rev-vdW-DF2 run on clean Si(001)-2×1, band of the twist of SiH2 bonded to C and Si (one mode per cell) at the reacting site after the step Si2H6(g) → Si2H5* + H* (at the two atoms of one dimer (bare Si and bare C)), 2.4 nm² cell (remark: the product may have lower forms) finished: harmonic frequency = 744 cm-1
DFT-HSE06 run on alpha-quartz silica, point defect O_{i}, charge +1, spin 1/2, about C1 symmetry, nucleus: Si with 4 O at 1.60 to 1.64 Å, 3.92 Å from the atom with the most spin finished: net unpaired spin inside the atomic Voronoi polyhedron = 0.000 electrons
RPBE//rev-vdW-DF2 run on CCO* dissociation into CO* and C* on Ru(0001) (remark: not checked against measurements) finished: ΔE_rxn (species adsorbed separately) = -0.59 eV
PBE0-D3(BJ)//ωB97X-D3(BJ) run on process e⁻ + CF3NF2 → CF3⁻ + NF2 (DEA, gas phase), parent molecule: pentafluoromethylamine (remark: not checked against measurements) finished: thermodynamic threshold energy at 0 K = 0.96 eV
ωB97M-V//ωB97X-D3(BJ) run on gas-phase dissociation GaMe(AsH3)⁺ → GaMe⁺ + AsH3 (remark: not checked against measurements) finished: dissociation energy at 0 K = 0.79 eV
DFT-r2SCAN run on amorphous Ga-Zn oxide (Ga:Zn = 2:1), H atom (of a hydroxyl; nearest O at 0.975 and 2.47 Å; its O has Ga at 1.91 Å (which has 4 O), Ga at 2.02 Å (4 O)) at an O vacancy holding two H (charge +2; as one H on metal and a hydroxyl; the missing O was bonded to 3 Ga; nearest metals Ga at 1.6 Å, Ga at 2.0 Å, Ga at 2.7 Å, Ga at 3.4 Å and Ga at 3.4 Å) (remark: such values missed their lab check, which had only other elements; a learned potential made the glass; includes a lasting rearrangement of the glass) finished: nuclear quadrupole coupling constant C_Q of ²H = 0.271 MHz, quadrupolar asymmetry parameter ηQ = 0.04
ωB97M-V//ωB97X-D3(BJ) run on gas-phase dissociation TeH(OEt)⁻ → Te(OEt) + H⁻ (remark: not checked against measurements) finished: dissociation energy at 0 K = 2.58 eV
DFT-PBEsol run on Sc adatom on Al2Sc(100) (C15 structure, Sc termination), non-reconstructed surface, lowest-γ termination (remark: the same calculation in r2SCAN missed its lab check on pure metals' adatoms; its lowest form is Sc on Al's site plus Al adatom; this ideal face wouldn't be stable in equilibrium) finished: Em (slower of two perpendicular surface axes) = 1.57 eV, activation energy of diffusion, formation plus migration (along the slower of two perpendicular surface axes, stoichiometric crystal at 300 °C) = 2.12 eV, migration barrier counted from the lowest metastable state on its path (along the slower of two perpendicular surface axes) = 1.19 eV, fast-axis migration energy (faster of two orthogonal surface axes) = 1.36 eV, activation energy of diffusion, formation plus migration (along the faster of two perpendicular surface axes, stoichiometric crystal at 300 °C) = 1.90 eV, migration barrier counted from the lowest metastable state on its path (along the faster of two perpendicular surface axes) = 0.98 eV
transition-state theory on r²SCAN+rVV10 run on amorphous Si3N4 network, one Ne atom, at the migration bottleneck of one model cell, inside a ring containing 5 Si and 5 N, centre 1.28 Å from the nearest atom of the guest-free glass, minimum guest–host distance 2.08 Å (Ne–Si) (remark: not checked against measurements; a learned potential made the glass; bonds of the glass change; uncertain by an order of magnitude or more; a real film may be far more permeable) finished: log10 P at 25 °C for that cell (dilute-gas permeability P in mol/(m·s·Pa)) = -90.3, log10 P at 200 °C for that cell (dilute-gas permeability P in mol/(m·s·Pa)) = -62.2, log10 P at 400 °C for that cell (dilute-gas permeability P in mol/(m·s·Pa)) = -47.9, log10 P at 900 °C for that cell (dilute-gas permeability P in mol/(m·s·Pa)) = -33.5
ωB97M-V/SMD//B3LYP-D4 run on reaction in water in which HO2⁻ oxidizes the Ge-H bond of Ge(SiH3)F2-H (a molecular model of SiGe), 3 additional explicit water molecules, 1 M etchant, stepwise oxidation (remark: this method missed its lab check; probably too high, as this functional overestimates saddles with a long O-O bond; ωB97M-V's barriers for Ge and SiGe are far above those from measured etch rates) finished: effective activation Gibbs energy at 25 °C (maximum rise above the lowest preceding minimum, reactants and off-path minima included) = 125.9 kJ/mol, lg(k/s⁻¹) per bond from Eyring theory at 25 °C and c(etchant) = 1 mol/L = -9.3, log k2 (Eyring, per bond, k2 in M⁻¹ s⁻¹, 25 °C, infinite dilution) = -1.7
PBEsol on HSE06 geometries run on antiferrodistortive strontium titanate, point defect Cu_{Ti}, charge -1, spin 1, about C1 symmetry, nucleus: O with 2 Ti at 1.95 to 2.00 Å and 2 Sr at 2.68 to 2.69 Å, 5.84 Å from the atom with the most spin, mean of 2 alike (remark: some of the distortion may be the host's own) finished: a_iso(¹⁷O) = -2.89 MHz, axial component of the ¹⁷O hyperfine tensor, (A∥ − A_iso)/2 = -1.41 MHz, oxygen-17 quadrupole coupling constant (QCC) = -0.95 MHz, net unpaired spin inside the atomic Voronoi polyhedron = 0.017 electrons
PBE0-D3(BJ)/SMD//B3LYP-D4 run on scission of the germanium–oxygen bond in GeF3-OSiH3 (a molecular model for the oxide of SiGe) by HF in water, 1 M etchant plus 3 more explicit water molecules, associative channel, second alternative to the lowest channel identified (remark: this method missed its lab check; rough, as a constrained structure stands in for a saddle) finished: Δ‡G at 25 °C (greatest increase from the reactants or any preceding local minimum) = 38.4 kJ/mol
r²SCAN+rVV10 run on XeF2/fluorinated α-Al2O3(0001) (15.3 bridging F nm⁻²), not dissociated, surface concentration 0.73E14 cm-2 (remark: not checked against measurements) finished: electronic adsorption energy ΔE_ads, exothermic negative = -0.27 eV
B3LYP-D4/C-PCM run on the second transition state in the aqueous cleavage of the Ge-Si bond of Ge(SiH3)2(OH)-SiH3 (a cluster model of SiGe) by OH⁻, 3 further explicit waters, etchant at 1 mol/L, direct path with no adduct; at this point: H transfer finished: d(Ge–Si) for the bond to the leaving group = 4.097 Å, imaginary frequency (absolute value) = 1180 cm-1
r²SCAN+rVV10 run on AlMe3 adsorbed on fluorinated monoclinic HfO2(001), with 7.6 bridging F per nm², not dissociated, surface concentration 0.95E14 cm-2 (remark: one of several forms of this termination; the surface is metastable, as it has a lower form) finished: Bader net charge on the adsorbed molecule or its fragments = 0.19 e, vacuum energy level shift on adsorption = 0.19 eV
DFT-PBEsol run on Li-P co-doped wurtzite GaN with 8.33% Li and 8.33% P on the cation sites, relaxed lattice parameters and positions (zero stress), one Ga40Li4P4N48 SQS, no configurational averaging (remark: not checked against measurements; functionals disagree widely) finished: electromechanical coupling coefficient k_t² = 0.6 %
HSE06 ΔSCF on r²SCAN+rVV10 geometries run on bixbyite In2O3 exposing an adsorbate-free (111) plane, surface O atom (bonded to 2 In, and to Hf of the adsorbate; 0.3 Å above the adsorbate-free surface's top heavy atom) beside the adsorbed product of the step HfCl4 → HfCl3* + Cl*, adsorbed at a surface density of 0.56 × 10¹⁴ per cm² (remark: its lab check passed, but had no case like this; the product may have lower forms) finished: oxygen 1s ionisation energy referred to the adsorbate-free surface's vacuum level after calibration against a single measured line = 534.91 eV, O 1s chemical shift referenced to the substrate's own O 1s line = 0.00 eV
DFT-r2SCAN run on wz-GaN:Sc (50 at.% of cations) with Sc in unbroken [0001] columns, Ga24Sc24N48 supercell, zero stress (remark: the same calculation in r2SCAN+rVV10 missed its lab check) finished: in-plane optical dielectric constant (perpendicular to c) = 5.86, electronic dielectric constant along [0001] = 5.99
HSE06 + Boltzmann transport with a constant mean free path run on Y2CoGa8 (P4/mmm), r2SCAN structure (remark: not checked against measurements) finished: orbital MR (B ⊥ I, Bλ = 100 T nm, three-axis average) = 2.8 %, orbital MR (B ⊥ I, Bλ = 1000 T nm, three-axis average) = 59 %, orbital magnetoresistance with field parallel to current (average of three axes, B times mean free path = 100 T nm) = 1.3 %, orbital magnetoresistance with field parallel to current (average of three axes, B times mean free path = 1000 T nm) = 15 %
HISS run on O vacancy with added 2 H near the interface of orthorhombic Hf0.5Zr0.5O2(100) on amorphous SiO2, d = 0.7 Å from interface 1, in the o-Hf0.5Zr0.5O2 region (remark: one site in one model; the passivant doesn't stay bonded at the defect; its depth differs with its charge; not checked against measurements) finished: binding energy (positive if bound) relative to 2 free H atoms (Fermi level at the VBM of orthorhombic Hf0.5Zr0.5O2) = 11.76 eV, binding energy (positive if bound) relative to 2 free H atoms (Fermi level at mid-gap of orthorhombic Hf0.5Zr0.5O2) = 5.31 eV
DFT-HSE06 run on 3C-SiC (F-43m), P on Si's site next to interstitial H, in its lowest form at each charge (remark: the pair may not be bound; not checked against measurements) finished: ε(+2/0) − Ev = 1.35 eV, pressure coefficient of ε(+2/0) − EV = 0 meV/GPa, shift per unit pressure of the (+2/0) trap depth measured from the conduction band edge, EC − ET = -2 meV/GPa
RPBE//rev-vdW-DF2 run on dissociation of adsorbed CH2CHC into adsorbed CHCHC and an adsorbed H atom on Si-terminated PtSi(011) (axes b < a < c) (remark: not checked against measurements) finished: ΔE_rxn (species adsorbed separately) = 0.59 eV
DFT-r2SCAN run on InGaZnO4 (amorphous, low density, 4.75 g/cm³), O atom (bonded to 1 In and 2 Ga; 2.92 Å from the defect) at interstitial H (charge -1; as H on metal; nearest metals Zn at 1.7 Å, In at 2.1 Å, Zn at 2.9 Å, In at 2.9 Å and Ga at 3.3 Å) (remark: such values missed their lab check; a learned potential made the glass; usually not the lowest form at this charge) finished: NQCC C_Q for ¹⁷O = 5.24 MHz, quadrupolar asymmetry parameter ηQ = 0.45
r²SCAN+rVV10 run on rhombohedral antimony telluride (R-3m, no. 166), point defect H_{Te}, Wyckoff position 6c, coordinated by 3 Sb at an average distance of 3.00 Å finished: Q_Bader(H), q = +1 = -0.33 e, Q_Bader(H), q = -1 = -0.32 e